Calculated properties

The (010) facet of monoclinic AgCu9 (C2/m, No. 12) (t_film = 5.4 Å) was studied in PET-MAD-S 1.6 (machine-learned potential), where its surface energy σ equals 1.63 J m-2.
Within BLYP, a (101) film of Y3Rh2Sn (about 10 Å thick (on the ordered crystal's own axes), with Ir for the outermost Rh) is found to have a work function Φ of 2.43 eV.
Within HSE06 hybrid DFT, the (100) facet of tetragonal Zr2AuAg (I4/mmm, No. 139) (t_film = 4.2 Å) (remark: doubtful) is found to have a D(E) averaged from about 0.2 eV below to about 0.2 eV above EF of 0.668 states/eV per atom.
Within DFT (PBEsol), the point defect Li_Au in tetragonal Sc4AuGa3 (P4/mmm, No. 123) (site fraction 1/4) is found to have a D(E) averaged from about 0.4 eV below to about 0.4 eV above EF of 0.636 states/eV per atom.
Within r2SCAN meta-GGA, hexagonal ZrAuCu (P-6m2, No. 187) is found to have an enthalpy of formation of -0.40 eV per atom.
The (001) facet of orthorhombic CV2 (Pbcn, No. 60) (t_film = 12.5 Å) was studied in HSE06 hybrid DFT, where its work function Φ equals 3.28 eV.
The (110) surface of Au8Ag3In2 (Cmmm) (7.0 Å film) was studied in DFT (PBEsol), where its work function Φ equals 4.50 eV.
Within vdW-DF2, the (100) surface of Pt2Ag5 (C2/m) (8.9 Å film) is found to have a work function Φ of 5.42 eV.
The point defect Sc_Mn in CrB-type MnB (site fraction 1/12) was studied in DFT (PBEsol), where its D(E) averaged from about 0.4 eV below to about 0.4 eV above EF equals 0.622 states/eV per atom, its spin polarization near EF equals 21.36 %, its M_tot per cell equals 16.4 μ_B and its maximum spin magnetic moment on a single atom equals 1.722 μ_B.
Within SOGGA, cubic ordered TiRu2Sn0.75Ge0.25 (Pm-3m, No. 221) (remark: doubtful: it includes the strain energy of another functional's geometry) is found to have a TiRu2Ge–TiRu2Sn mixing energy (Fm-3m endmembers as reference) of 9.859 meV per atom.
The (10-10) facet of hexagonal NaICl2 (P63/mmc, No. 194) (t_film = 11.4 Å) was studied in DFT-LDA, where its VBM depth below vacuum equals 6.20 eV.
The point defect N_O (site 1 of 3) in monoclinic BaTiV2O8 (C2/m, No. 12) (site fraction 1/32) was studied in DFT (PBEsol), where its M_tot per cell equals 1 μ_B and its maximum spin magnetic moment on a single atom equals 0.540 μ_B.